First-principles data

With r²SCAN, we obtain for a (111̄)-oriented Sr₃La₄O₉ surface (Cc) a specific surface energy of 0.95 J/m^2.
Calculations on a (301)-oriented Mg₈Tl surface (I4/mmm) with r²SCAN yield a specific surface energy of 0.56 J/m^2.
With HSE, we obtain for SnSbSe₂Cl (C2/m) a calculated energy band gap of 0.85 eV.
Calculations on MgSn(AsO₄)₂ (C2/m) with HSE yield a calculated minimum direct band gap of 3.82 eV, a calculated SOC-corrected band gap of 3.80 eV, a ρ of 4.68 g/cm³ and a decomposition energy ΔEd (compound minus competing phases) of 22 meV/atom.
With r²SCAN+rVV10, we obtain for Tb4Bi3Te (I4/mmm) a shear elastic modulus of 39 GPa and an elastic modulus (E) of 98 GPa.
With r²SCAN+rVV10, we obtain for CuGeAsTe (Pca2₁) an average volume per atom of 24.0 Å^3/atom.
With r²SCAN, Reuss's bound at 300 K, we obtain for Mg2IrCu3 (R-3m) a BR (300 K, r2SCAN) of 123.6 GPa.
Calculations on LaIrIn4 (Cmcm) with r²SCAN yield a bulk modulus B0 of 80 GPa.